Within r2SCAN+rVV10, cubic boron phosphide (100) covered by fcc gold(100) is found to have a shortest distance across the interface of 2.20 Å and an interface dipole of -0.159 eV.
Within r2SCAN+rVV10 with HSE06 band edges, the cubic cadmium fluoride (110)/monoclinic lanthanum tantalate (100) heterointerface is found to have a valence-band edge of CdF2 above that of LaTaO4 of -1.84 eV and a conduction-band edge of CdF2 above that of LaTaO4 of -1.61 eV.
Within a dielectric-dependent hybrid with spin–orbit coupling, β-Al0.5Ga1.5O3/β-Al1.5In0.25Ga0.25O3 on β-Ga2O3(−201) (remark: this method failed a lab check: barrier for holes) is found to have a valence-band edge of β-Al0.5Ga1.5O3 above that of β-Al1.5In0.25Ga0.25O3 of 0.160 eV.
Within r2SCAN+rVV10, rhombohedral Y6WO12(11-20) covered by hexagonal tungsten disulfide (0001) is found to have a work of separation W_sep of 0.439 J/m^2, a shortest distance across the interface of 2.92 Å and an interface dipole of 0.366 eV.